First-principles data

Q: What does DFT-r2SCAN give for WMo3B4 (No. 38)?
A: The optical reflectivity R at 450 nm is 55 %, the optical reflectivity R at 550 nm is 57 %, the optical reflectivity R at 633 nm is 65 % and the optical reflectivity R at 650 nm is 66 %.

Task: estimate the DFT-r2SCAN result for V6CP2 (No. 12).
Answer: volume-specific absorption cross-section σ_abs/V of a small sphere in H₂O (400–700 nm) 13 μm²/μm³ and volume-specific absorption cross-section σ_abs/V of a small sphere in H₂O (700–1350 nm) 4.0 μm²/μm³